First-principles data

At the r²SCAN level, Bi2RhCoTi2 in Pm, no. 6 shows a 6s-projected electron count per Bi site in the occupied bands of 1.6, a DOS-weighted average of E − E_VBM over occupied Bi 6s states of -11.59 eV, a 6p-projected electron count per Bi site in the occupied bands of 3.7 and a DOS-weighted average of E − E_VBM over occupied Bi 6p states of -3.46 eV.
According to r2SCAN+rVV10, ScCe2Cs2S6 in C2/m, no. 12 has a 3p-projected electron count per S site in the occupied bands of 4.8 and a barycentre of the filled part of the S 3p band referenced to the Fermi energy of -2.48 eV.
At the r2SCAN+U level, Ba4CePu3O12 in Cm shows a 5p-projected electron count per Ba site in the occupied bands of 5.9, a DOS-weighted average of E − E_VBM over occupied Ba 5p states of -12.33 eV, a 5d-projected electron count per Ce site in the occupied bands of 1.5, a DOS-weighted average of E − E_VBM over occupied Ce 5d states of -3.65 eV, a 4f-projected electron count per Ce site in the occupied bands of 0.9 and a DOS-weighted average of E − E_VBM over occupied Ce 4f states of -2.34 eV.
At the r2SCAN+U level, Mn2Nd2BaO7 in I4/mmm, no. 139 shows a 2p-projected electron count per O site in the occupied bands of 5.0 and a barycentre of the filled part of the O 2p band referenced to the Fermi energy of -4.05 eV.
At the r²SCAN level, BaCl2O8 in Fddd, no. 70 shows a 5p-projected electron count per Ba site in the occupied bands of 6.0, a DOS-weighted average of E − E_VBM over occupied Ba 5p states of -10.27 eV, a 3p-projected electron count per Cl site in the occupied bands of 1.4, a DOS-weighted average of E − E_VBM over occupied Cl 3p states of -7.26 eV, a 2p-projected electron count per O site in the occupied bands of 4.7 and a DOS-weighted average of E − E_VBM over occupied O 2p states of -2.77 eV.
At the r²SCAN level, NiPaAs in P-6m2, no. 187 shows a 6d-projected electron count per Pa site in the occupied bands of 3.3, a barycentre of the filled part of the Pa 6d band referenced to the Fermi energy of -2.95 eV, a 5f-projected electron count per Pa site in the occupied bands of 1.6, a barycentre of the filled part of the Pa 5f band referenced to the Fermi energy of -1.37 eV, a 3d-projected electron count per Ni site in the occupied bands of 8.7 and a barycentre of the filled part of the Ni 3d band referenced to the Fermi energy of -2.56 eV.
According to r²SCAN, Ta2Nb2Mn in I4/mmm has a 5d-projected electron count per Ta site in the occupied bands of 3.9, a barycentre of the filled part of the Ta 5d band referenced to the Fermi energy of -2.17 eV, a 4d-projected electron count per Nb site in the occupied bands of 4.3, a barycentre of the filled part of the Nb 4d band referenced to the Fermi energy of -1.80 eV, a 3d-projected electron count per Mn site in the occupied bands of 5.9 and a barycentre of the filled part of the Mn 3d band referenced to the Fermi energy of -1.63 eV.
At the r²SCAN level, In5Mn2Zr4 in P2/m, no. 10 shows a 5p-projected electron count per In site in the occupied bands of 2.2 and a barycentre of the filled part of the In 5p band referenced to the Fermi energy of -2.80 eV.
At the r²SCAN level, ZnNa2S2 in Ibam, no. 72 shows a 3d-projected electron count per Zn site in the occupied bands of 10, a DOS-weighted average of E − E_VBM over occupied Zn 3d states of -5.92 eV, a 3p-projected electron count per S site in the occupied bands of 5.3 and a DOS-weighted average of E − E_VBM over occupied S 3p states of -1.53 eV.
At the r2SCAN+U level, CrF3 in Pnma, no. 62 shows a 3d-projected electron count per Cr site in the occupied bands of 3.8, a DOS-weighted average of E − E_VBM over occupied Cr 3d states of -2.04 eV, a 2p-projected electron count per F site in the occupied bands of 5.6 and a DOS-weighted average of E − E_VBM over occupied F 2p states of -3.71 eV.
According to r²SCAN, GaRuV6 in Pm-3, no. 200 has a 3d-projected electron count per V site in the occupied bands of 4.0, a barycentre of the filled part of the V 3d band referenced to the Fermi energy of -1.69 eV, a 4d-projected electron count per Ru site in the occupied bands of 7.3, a barycentre of the filled part of the Ru 4d band referenced to the Fermi energy of -3.15 eV, a 4s-projected electron count per Ga site in the occupied bands of 1.2 and a barycentre of the filled part of the Ga 4s band referenced to the Fermi energy of -7.50 eV.
According to r²SCAN, β-CdC2O4 has a 4d-projected electron count per Cd site in the occupied bands of 10, a DOS-weighted average of E − E_VBM over occupied Cd 4d states of -6.21 eV, a 2p-projected electron count per C site in the occupied bands of 1.8, a DOS-weighted average of E − E_VBM over occupied C 2p states of -6.50 eV, a 2p-projected electron count per O site in the occupied bands of 4.8 and a DOS-weighted average of E − E_VBM over occupied O 2p states of -3.52 eV.
At the r²SCAN level, Au4Sr3Ge4 in Immm, no. 71 shows a 5d-projected electron count per Au site in the occupied bands of 9.7, a barycentre of the filled part of the Au 5d band referenced to the Fermi energy of -4.99 eV, a 4s-projected electron count per Ge site in the occupied bands of 1.6, a barycentre of the filled part of the Ge 4s band referenced to the Fermi energy of -8.61 eV, a 4p-projected electron count per Ge site in the occupied bands of 3.4 and a barycentre of the filled part of the Ge 4p band referenced to the Fermi energy of -2.83 eV.
At the r²SCAN level, Ga3CuTi12 in P4/mmm, no. 123 shows a 4p-projected electron count per Ga site in the occupied bands of 2.8 and a barycentre of the filled part of the Ga 4p band referenced to the Fermi energy of -2.60 eV.
At the r²SCAN level, Al2MnU in Cmcm, no. 63 shows a 6d-projected electron count per U site in the occupied bands of 3.1, a barycentre of the filled part of the U 6d band referenced to the Fermi energy of -3.14 eV, a 5f-projected electron count per U site in the occupied bands of 3.1, a barycentre of the filled part of the U 5f band referenced to the Fermi energy of -1.22 eV, a 3d-projected electron count per Mn site in the occupied bands of 6.0 and a barycentre of the filled part of the Mn 3d band referenced to the Fermi energy of -2.24 eV.
At the r²SCAN level, TiIrPdZn in I-4m2 shows a 3d-projected electron count per Zn site in the occupied bands of 10 and a barycentre of the filled part of the Zn 3d band referenced to the Fermi energy of -7.45 eV.
According to r²SCAN, YSc4Hf in Amm2 has a 4d-projected electron count per Y site in the occupied bands of 2.4, a barycentre of the filled part of the Y 4d band referenced to the Fermi energy of -1.03 eV, a 3d-projected electron count per Sc site in the occupied bands of 1.8, a barycentre of the filled part of the Sc 3d band referenced to the Fermi energy of -0.88 eV, a 5d-projected electron count per Hf site in the occupied bands of 3.2 and a barycentre of the filled part of the Hf 5d band referenced to the Fermi energy of -0.99 eV.
According to r²SCAN, Zr4In5Al2 in P2/m has a 4d-projected electron count per Zr site in the occupied bands of 3.2, a barycentre of the filled part of the Zr 4d band referenced to the Fermi energy of -1.98 eV, a 5s-projected electron count per In site in the occupied bands of 1.0, a barycentre of the filled part of the In 5s band referenced to the Fermi energy of -6.22 eV, a 5p-projected electron count per In site in the occupied bands of 2.2 and a barycentre of the filled part of the In 5p band referenced to the Fermi energy of -3.16 eV.
At the r²SCAN level, SnNbScC in P-6m2, no. 187 shows a 3d-projected electron count per Sc site in the occupied bands of 1.9, a barycentre of the filled part of the Sc 3d band referenced to the Fermi energy of -2.65 eV, a 4d-projected electron count per Nb site in the occupied bands of 4.1, a barycentre of the filled part of the Nb 4d band referenced to the Fermi energy of -3.22 eV, a 5s-projected electron count per Sn site in the occupied bands of 1.4 and a barycentre of the filled part of the Sn 5s band referenced to the Fermi energy of -7.77 eV.
According to r²SCAN, RuEuB4 in Pbam, no. 55 has a 5d-projected electron count per Eu site in the occupied bands of 1.9, a barycentre of the filled part of the Eu 5d band referenced to the Fermi energy of -4.28 eV, a 4f-projected electron count per Eu site in the occupied bands of 6.6, a barycentre of the filled part of the Eu 4f band referenced to the Fermi energy of -0.54 eV, a 4d-projected electron count per Ru site in the occupied bands of 6.9 and a barycentre of the filled part of the Ru 4d band referenced to the Fermi energy of -3.06 eV.
According to r2SCAN+rVV10, LaAuBi2 in P4/nmm has a 5d-projected electron count per La site in the occupied bands of 2.2, a barycentre of the filled part of the La 5d band referenced to the Fermi energy of -2.55 eV, a 4f-projected electron count per La site in the occupied bands of 0.2, a barycentre of the filled part of the La 4f band referenced to the Fermi energy of -1.47 eV, a 5d-projected electron count per Au site in the occupied bands of 9.7 and a barycentre of the filled part of the Au 5d band referenced to the Fermi energy of -4.63 eV.
According to r2SCAN+rVV10, Ru2Cs3OCl10 in I4/mmm, no. 139 has a 5p-projected electron count per Cs site in the occupied bands of 6.0, a barycentre of the filled part of the Cs 5p band referenced to the Fermi energy of -6.74 eV, a 4d-projected electron count per Ru site in the occupied bands of 6.1, a barycentre of the filled part of the Ru 4d band referenced to the Fermi energy of -3.82 eV, a 2p-projected electron count per O site in the occupied bands of 4.5 and a barycentre of the filled part of the O 2p band referenced to the Fermi energy of -5.37 eV.
According to r2SCAN+rVV10, BiSn2Sb2 in R-3m, no. 166 has a 6p-projected electron count per Bi site in the occupied bands of 2.9, a barycentre of the filled part of the Bi 6p band referenced to the Fermi energy of -3.15 eV, a 5s-projected electron count per Sb site in the occupied bands of 1.7, a barycentre of the filled part of the Sb 5s band referenced to the Fermi energy of -9.22 eV, a 5p-projected electron count per Sb site in the occupied bands of 3.3 and a barycentre of the filled part of the Sb 5p band referenced to the Fermi energy of -2.95 eV.
According to r²SCAN, BaRh2Se4O12 in P2/c, no. 13 has a 2p-projected electron count per O site in the occupied bands of 4.8 and a DOS-weighted average of E − E_VBM over occupied O 2p states of -3.94 eV.
According to r²SCAN, Y2MnNi4Ge3 in P-4m2 has a 4d-projected electron count per Y site in the occupied bands of 2.2, a barycentre of the filled part of the Y 4d band referenced to the Fermi energy of -2.59 eV, a 3d-projected electron count per Mn site in the occupied bands of 5.6, a barycentre of the filled part of the Mn 3d band referenced to the Fermi energy of -3.02 eV, a 3d-projected electron count per Ni site in the occupied bands of 8.9 and a barycentre of the filled part of the Ni 3d band referenced to the Fermi energy of -2.12 eV.
According to r²SCAN, ZnVMg14 in Amm2, no. 38 has a 3d-projected electron count per V site in the occupied bands of 4.2, a barycentre of the filled part of the V 3d band referenced to the Fermi energy of -1.08 eV, a 3d-projected electron count per Zn site in the occupied bands of 10 and a barycentre of the filled part of the Zn 3d band referenced to the Fermi energy of -7.31 eV.
According to r²SCAN, TiPbO3 in Cc, no. 9 has a 2p-projected electron count per O site in the occupied bands of 4.9 and a DOS-weighted average of E − E_VBM over occupied O 2p states of -2.30 eV.
According to r²SCAN, SnPdEr in Pnma, no. 62 has a 5d-projected electron count per Er site in the occupied bands of 2.0, a barycentre of the filled part of the Er 5d band referenced to the Fermi energy of -2.46 eV, a 4d-projected electron count per Pd site in the occupied bands of 9.3, a barycentre of the filled part of the Pd 4d band referenced to the Fermi energy of -3.45 eV, a 5s-projected electron count per Sn site in the occupied bands of 1.3 and a barycentre of the filled part of the Sn 5s band referenced to the Fermi energy of -7.92 eV.
According to r²SCAN, Pd8Ge2Si in C2/m, no. 12 has a 3p-projected electron count per Si site in the occupied bands of 2.7 and a barycentre of the filled part of the Si 3p band referenced to the Fermi energy of -4.31 eV.
At the r²SCAN level, Mo2Rh3Pt3 in Pm shows a 4d-projected electron count per Mo site in the occupied bands of 5.1, a barycentre of the filled part of the Mo 4d band referenced to the Fermi energy of -3.47 eV, a 4d-projected electron count per Rh site in the occupied bands of 8.2, a barycentre of the filled part of the Rh 4d band referenced to the Fermi energy of -3.20 eV, a 5d-projected electron count per Pt site in the occupied bands of 8.8 and a barycentre of the filled part of the Pt 5d band referenced to the Fermi energy of -4.29 eV.
At the r²SCAN level, CdLa2O2S2 in P42/nmc, no. 137 shows a 2p-projected electron count per O site in the occupied bands of 4.7, a DOS-weighted average of E − E_VBM over occupied O 2p states of -2.28 eV, a 3p-projected electron count per S site in the occupied bands of 5.0 and a DOS-weighted average of E − E_VBM over occupied S 3p states of -1.51 eV.
At the r²SCAN level, MnIn2AlS6 in C2/c shows a 3d-projected electron count per Mn site in the occupied bands of 5.2, a DOS-weighted average of E − E_VBM over occupied Mn 3d states of -3.14 eV, a 5s-projected electron count per In site in the occupied bands of 0.9, a DOS-weighted average of E − E_VBM over occupied In 5s states of -6.63 eV, a 5p-projected electron count per In site in the occupied bands of 1.5 and a 3p-projected electron count per Al site in the occupied bands of 1.7.